First-principles data

DFT (r2SCAN) gives LaMnAg2 (space group P4/mmm) a near-Fermi-level density of states (DOS, window half-width ≈ 0.2 eV) of 0.594 states/eV per atom, a Fermi velocity averaged over the Fermi surface of 4.688 10⁵ m/s, a spin polarisation in the vicinity of the Fermi level of -13.50 % and a highest spin moment of any atom of 4.146 μ_B.
DFT-LDA gives TlCu4Se3 (space group P4/mmm) (-1% uniaxial strain parallel to [001]) a near-Fermi-level density of states (DOS, window half-width ≈ 0.2 eV) of 0.320 states/eV per atom, a strain energy of 0.296 meV/atom and a uniaxial stress (+ tensile, − compressive) of -0.396 GPa.
DFT (PBE) gives A-type europium(III) oxide (in the Pr2O3 lattice) a near-Fermi-level density of states (DOS, window half-width ≈ 0.2 eV) of 1.572 states/eV per atom, a spin polarisation in the vicinity of the Fermi level of 100 % and a highest spin moment of any atom of 6.117 μ_B.
revPBE gives TaAl (space group P4/mmm) (-1% uniaxial strain parallel to [001]) a near-Fermi-level density of states (DOS, window half-width ≈ 0.2 eV) of 0.382 states/eV per atom.
r²SCAN+rVV10 gives VSnSe4 (space group P3m1) a near-Fermi-level density of states (DOS, window half-width ≈ 0.2 eV) of 0.431 states/eV per atom, a spin polarisation in the vicinity of the Fermi level of 71.66 % and a highest spin moment of any atom of 1.505 μ_B.
DFT (PBE) gives ZrW2MoN4 (space group P2/m) (remark: doubtful: the k-mesh, or the interpolation on it, may be too coarse) a near-Fermi-level density of states (DOS, window half-width ≈ 0.2 eV) of 0.414 states/eV per atom.
PBEsol+SOC predicts that PdPt2NiSi4 (space group Pm) (at 2 GPa) has a near-Fermi-level density of states (DOS, window half-width ≈ 0.2 eV) of 0.282 states/eV per atom.
DFT (PBE) gives Fe4Co (space group Fmmm) (-1% uniaxial strain along [010]) a near-Fermi-level density of states (DOS, window half-width ≈ 0.2 eV) of 0.820 states/eV per atom, a spin polarisation in the vicinity of the Fermi level of 2.20 %, a highest spin moment of any atom of 2.483 μ_B, a strain energy of 0.860 meV/atom and a uniaxial stress (+ tensile, − compressive) of -2.286 GPa.
DFT (PBEsol) predicts that WMoN2 (space group Imm2) (+0.5% uniaxial strain parallel to [100]) (remark: doubtful: the average over energy may be far from the value at the Fermi level itself, and can even change the other way) has a near-Fermi-level density of states (DOS, window half-width ≈ 0.2 eV) of 0.420 states/eV per atom.
LAK predicts that HfTi3Si2Ge2 (space group Pm) has a near-Fermi-level density of states (DOS, window half-width ≈ 0.2 eV) of 0.264 states/eV per atom.
DFT (PBEsol) predicts that a nanosheet of Ag2Ga2SeSTe2 has a near-Fermi-level density of states (DOS, window half-width ≈ 0.2 eV) of 0.328 states/eV per atom.
DFT-LDA predicts that PbSnCdSe3 (space group I4mm) (at 2 GPa) (remark: doubtful) has a near-Fermi-level density of states (DOS, window half-width ≈ 0.2 eV) of 0.071 states/eV per atom.